BaCaPrBiO6 (space group P-1); HSE06 (remark: 4f levels left out); computed least direct gap: 3.72 eV; computed band gap with spin-orbit coupling: 3.45 eV